First-principles data

TM run on rhombohedral Ta5Nb2C7 (space group R-3m), vanadium substituting for tantalum (site 2 of 3), 6.67% V doping finished: near-Fermi-level density of states (DOS, window half-width ≈ 0.4 eV) = 0.346 states/eV per atom
DFT-HSE06 run on monoclinic Zr3Ta2C5 (space group C2/m), tungsten substituting for tantalum (W_Ta), 1/6 substitution finished: near-Fermi-level density of states (DOS, window half-width ≈ 0.4 eV) = 0.226 states/eV per atom
HISS run on monoclinic CaY2Rh9 (space group C2/m), neutral interstitial carbon atom (C_i), calculated in a cell of 36 atoms finished: near-Fermi-level density of states (DOS, window half-width ≈ 0.4 eV) = 0.537 states/eV per atom
HSEsol run on trigonal palladium silicide (space group P31m), nickel substituting for palladium (Ni_Pd) (4-fold site), 1/18 substitution finished: near-Fermi-level density of states (DOS, window half-width ≈ 0.4 eV) = 0.172 states/eV per atom
SOGGA11 run on trigonal Ta2NbFe8Ga (space group P3m1) (remark: doubtful) finished: near-Fermi-level density of states (DOS, window half-width ≈ 0.4 eV) = 1.307 states/eV per atom, spin polarisation in the vicinity of the Fermi level = -0.84 %, maximum local spin moment = 1.091 μ_B
DFT-PBEsol run on orthorhombic Sn4Sb2TeSe (space group Fmm2), neutral antimony vacancy (V_Sb), calculated in a cell of 32 atoms finished: near-Fermi-level density of states (DOS, window half-width ≈ 0.4 eV) = 0.401 states/eV per atom
HISS run on HfTi7C2N2 (space group Pmm2), neutral Ti vacancy (site 2 of 5), 36-atom cell finished: near-Fermi-level density of states (DOS, window half-width ≈ 0.4 eV) = 0.404 states/eV per atom
vdW-DF3-opt2 run on cubic IrSn2 (space group Fm-3m), antimony substituting for tin (Sb_Sn), 1/16 substitution finished: near-Fermi-level density of states (DOS, window half-width ≈ 0.4 eV) = 0.439 states/eV per atom
optB88-vdW run on orthorhombic Ti2WCo3Ge3 (space group Amm2) finished: near-Fermi-level density of states (DOS, window half-width ≈ 0.4 eV) = 0.845 states/eV per atom, spin polarisation in the vicinity of the Fermi level = -2.78 %, maximum local spin moment = 0.320 μ_B
r2SCAN+rVV10 run on tetragonal Y2ScCu3 (space group P4/mmm), neutral scandium vacancy (V_Sc), calculated in a cell of 24 atoms finished: near-Fermi-level density of states (DOS, window half-width ≈ 0.4 eV) = 0.695 states/eV per atom
OFR2 run on orthorhombic ZrPdSb (space group Pnma), neutral zirconium on the palladium site (Zr_Pd), calculated in a cell of 24 atoms finished: near-Fermi-level density of states (DOS, window half-width ≈ 0.4 eV) = 0.577 states/eV per atom
OFR2 run on hexagonal SrRh4Ga6 (space group P-6m2), neutral interstitial strontium (Sr_i), calculated in a cell of 33 atoms finished: near-Fermi-level density of states (DOS, window half-width ≈ 0.4 eV) = 0.407 states/eV per atom
DFT-HSE06 run on orthorhombic SrFeGa4 (space group Pmma), aluminum substituting for gallium (Al_Ga) (4-fold site), 1/16 substitution finished: near-Fermi-level density of states (DOS, window half-width ≈ 0.4 eV) = 0.291 states/eV per atom, spin polarisation in the vicinity of the Fermi level = -19.37 %, maximum local spin moment = 2.537 μ_B
DFT (LDA) run on hexagonal GaTe (space group P63/mmc), In substituting for Ga, 1 in 16 finished: near-Fermi-level density of states (DOS, window half-width ≈ 0.4 eV) = 0.043 states/eV per atom
optB86b-vdW run on α-chromium, substitutional platinum impurity (Pt_Cr), 1/32 substitution (remark: doubtful: the run may have ended in a false, metastable or unconverged electronic or spin state) finished: near-Fermi-level density of states (DOS, window half-width ≈ 0.4 eV) = 0.893 states/eV per atom, net spin magnetization integrated over the cell = 0.001 μ_B, maximum local spin moment = 0.000 μ_B
DFT-PBEsol run on delafossite PtCoO2, zinc substituting for cobalt (Zn_Co), 1/7 substitution finished: near-Fermi-level density of states (DOS, window half-width ≈ 0.4 eV) = 0.601 states/eV per atom
DFT (LDA) run on tetragonal Pd3NiSe4 (space group P42/m) (remark: doubtful: the average over energy may be far from the value at the Fermi level itself, and can even change the other way) finished: near-Fermi-level density of states (DOS, window half-width ≈ 0.4 eV) = 0.626 states/eV per atom
DFT-PBEsol run on tetragonal BaMgPt2Zn (space group I-4m2), gold substituting for platinum (Au_Pt), 1/10 substitution finished: near-Fermi-level density of states (DOS, window half-width ≈ 0.4 eV) = 0.377 states/eV per atom
MVS run on cubic TiRhCuAl (space group F-43m) finished: near-Fermi-level density of states (DOS, window half-width ≈ 0.4 eV) = 0.674 states/eV per atom
GAM run on orthorhombic Fe5Pt4Ni7 (space group Pmmm), zinc substituting for nickel (Zn_Ni) (site 1 of 5), 14.3% Zn doping finished: near-Fermi-level density of states (DOS, window half-width ≈ 0.4 eV) = 0.802 states/eV per atom, spin polarisation in the vicinity of the Fermi level = -65.23 %, net spin magnetization integrated over the cell = 21.12 μ_B, maximum local spin moment = 3.190 μ_B
TASK run on monoclinic HfZrNb4Mo2B8 (space group P2/m) finished: near-Fermi-level density of states (DOS, window half-width ≈ 0.4 eV) = 0.227 states/eV per atom
DFT-r2SCAN run on CdO (space group Fm-3m), As substituting for O, 3.7% As finished: near-Fermi-level density of states (DOS, window half-width ≈ 0.4 eV) = 0.125 states/eV per atom
DFT-HSE06 run on cubic Bi2Pd (space group Fm-3m) finished: near-Fermi-level density of states (DOS, window half-width ≈ 0.4 eV) = 0.334 states/eV per atom
DFT-HSE06 run on LaRh2PtB (space group P4/mmm) finished: near-Fermi-level density of states (DOS, window half-width ≈ 0.4 eV) = 0.148 states/eV per atom